First-principles data

Task: estimate the r²SCAN result for interstitial I in RhSi (Pnma) (most stable site, I takes a site of Si and pushes that atom out, I next to 6 Rh and 4 Si, host Si displaced off the lattice sites).
Answer: shortest I-Rh interatomic distance 2.55 Å, shortest I-Si interatomic distance 2.88 Å and distance from I to the nearest ideal Si lattice site (vacant) 0.10 Å